D03 trimanganese silicide
functional: DFT (PBEsol)
current-weighted MFP at 300 K: 12 nm